{"formula": "antipolar orthorhombic (Pbca) ZrO2 with Ti on 6.25% of the cation sites", "case": "clamped to the polar phase's (001) plane at +2% biaxial strain, in its own lowest orientation, one quasi-random Zr30Ti2O64 cell", "xc": "r²SCAN+rVV10", "effective coordination of Ti atoms": 6.1, "average bond length of Ti [Å]": 2.048, "effective coordination of Zr atoms": 6.8, "average bond length of Zr [Å]": 2.161, "effective coordination of O atoms": 3.4, "average bond length of O [Å]": 2.149}
{"formula": "antipolar orthorhombic (Pbca) HfO₂ doped with 6.25 cat.% Ti", "case": "-1% biaxial strain relative to the polar phase's (001) plane, lowest-energy orientation for this phase, one Hf₃₀Ti₂O₆₄ SQS cell", "xc": "r²SCAN+rVV10", "effective coordination of Ti atoms": 6.5, "average bond length of Ti [Å]": 2.039, "effective coordination of Hf atoms": 6.9, "average bond length of Hf [Å]": 2.126, "effective coordination of O atoms": 3.4, "average bond length of O [Å]": 2.117}